Calculated properties

Formula  System  Theory  Remark  Result
missing O atom with H added, near the boundary of amorphous Al2O3 on amorphous In3GaZn2O8  at a depth of 1.3 Å in amorphous In3GaZn2O8 from interface 1  TASK  one site in one model; a metastable level in HSE06; the passivant doesn't stay bonded at the defect; the same calculation in HSE06 missed its lab check  thermodynamic transition level ε(+2/+1) relative to the valence band maximum of amorphous In3GaZn2O8 1.06 eV
V_O–2H complex near the interface of a-HfO2 on a-In3GaZn2O8  at a depth of 0.5 Å in amorphous In3GaZn2O8 from interface 2  DFT (r2SCAN)  one site in one model; one charge is only metastable; the glass itself may hold the carrier; the passivant doesn't stay bonded at the defect; the defect moves or rebonds away from this site; its depth differs with its charge; the same calculation in HSE06 missed its lab check  thermodynamic transition level ε(+4/+2) relative to the valence band maximum of amorphous In3GaZn2O8 1.31 eV